{"compound": "Cs2Ag2PdTe3", "space_group": "P21/m", "method": "r2SCAN+rVV10", "formation energy [eV/atom]": -0.62}
{"compound": "NaBiSe2", "space_group": "I41/amd", "method": "r2SCAN+rVV10", "formation energy [eV/atom]": -0.83}
{"compound": "CsTa12Ge3C6Cl6", "space_group": "P-62m", "method": "DFT (r2SCAN)", "formation energy [eV/atom]": -0.79}
{"compound": "SrNb4O8", "space_group": "P63/mmc", "system": "NM calculation", "method": "DFT (r2SCAN)", "formation energy [eV/atom]": -2.78}